We ran rev-vdW-DF2 on the band of the C-H stretch of CH bonded to two C and two W (mixed with the C-H stretch of CH bonded to two C and W; one mode per cell) at the reacting site after the step aniline → NHPh* + H* (aniline dissociates at a bond to H) on bare W(110) (1.1 nm² cell) (remark: such values missed their lab check in r2SCAN+rVV10; the product may have lower forms) and found that its ω_harm is 2986 cm-1.

We ran DFT (r2SCAN) on B on Ga's site next to Li on Ga's site in wurtzite GaN [P63mc] (charge -1, C1 symmetry, local vibrational mode: the 5th highest of 9, in a phonon gap) (remark: its lab check passed, but had no case like this) and found that its harmonic vibrational wavenumber is 446 cm-1 and its harmonic wavenumber ν̃ after ¹¹B → ¹⁰B isotope substitution of the defect boron atom is 450 cm-1.